Computed values

formula; symmetry; functional; reflectance at 450 nm [%]; reflectance at 550 nm [%]; reflectance at 633 nm [%]; reflectance at 650 nm [%]
intermetallic Ti₃TaIr₁₂; P4/mmm; r²SCAN; 64; 60; 57; 55
BaPdSi (barium palladium silicide); P2₁/c; r²SCAN; 41; 43; 46; 48
MgAg4Ga4; C2/m; r²SCAN; 70; 75; 78; 79
intermetallic Zr₂PdZn₃; Fmmm; r²SCAN; 57; 62; 65; 65